Calculated properties

Within RPBE//r2SCAN+rVV10, the etch step (*O)2SiF2 + HF(g) → (*O)SiF3 + *OH (HF breaking the Si-O back bond; once the site has reacted with 1 HF) on α-SiO2 (cristobalite) (101) functionalized with 4.9 NH2 groups per nm² (1.63 nm² surface cell) (remark: r2SCAN+rVV10 missed its lab check on barriers; the surface is metastable, as it has a lower form) is found to have a forward barrier from the adsorbed state of 1.59 eV, a transition-state energy relative to the separated reactants of 1.29 eV and an Ea (reverse) of 0.78 eV.